formula	space group	system	method	result
CdO4U	R-3m	-	r2SCAN+rVV10	formation energy -2.68 eV per atom
(0001) Al4CaCo2Si3 surface	P-3m1	no spin	r²SCAN	work function 2.07 eV